{"formula": "RuSn2", "sg": "I4/mcm", "case": "+1.6% biaxial strain in the (100) plane, other dimensions held", "xc": "PET-OMat-S (machine-learned potential)", "wavenumber of the lowest-lying optical phonon at the Brillouin zone centre (negative if imaginary) [1/cm]": 76.84}
{"formula": "C1 Si1", "sg": "#8", "case": "at 3 GPa", "xc": "GFN1-xTB (tight binding)", "wavenumber of the lowest-lying optical phonon at the Brillouin zone centre (negative if imaginary) [1/cm]": 200.4}
{"formula": "Cs1 Se1 Te1 Y1", "sg": "#160", "xc": "DFT-r2SCAN", "wavenumber of the lowest-lying optical phonon at the Brillouin zone centre (negative if imaginary) [1/cm]": 54.18, "average electronic part of the relative permittivity": 5.475, "n_avg (long-wavelength limit, mean over directions)": 2.340, "signed birefringence (nε − nω)": -0.246}
{"formula": "Nb-Ni-Cu-In compound NbNiCuIn", "sg": "#216", "case": "cell parameters taken from HfNiCuIn", "xc": "PET-OMat-S (machine-learned potential)", "wavenumber of the lowest-lying optical phonon at the Brillouin zone centre (negative if imaginary) [1/cm]": 124.0}
{"formula": "ZrRuFeSn", "sg": "F-43m", "case": "+0.8% uniaxial strain along [110]", "xc": "DFT-r2SCAN", "wavenumber of the lowest-lying optical phonon at the Brillouin zone centre (negative if imaginary) [1/cm]": 189.4}
{"formula": "F1 Gd1 Se1", "sg": "#129", "case": "cell parameters taken from GdSF", "xc": "DFT-PBEsol", "wavenumber of the lowest-lying optical phonon at the Brillouin zone centre (negative if imaginary) [1/cm]": 90.58}
{"formula": "Ti8CuRuRh2", "sg": "I4/mmm", "xc": "PET-MAD-S 1.6 (machine-learned potential)", "wavenumber of the lowest-lying optical phonon at the Brillouin zone centre (negative if imaginary) [1/cm]": 103.9}
{"formula": "HgPbSe2", "sg": "Cm", "case": "at 4 GPa", "xc": "PET-OMat-S+D3(BJ) (machine-learned potential)", "wavenumber of the lowest-lying optical phonon at the Brillouin zone centre (negative if imaginary) [1/cm]": 23.50}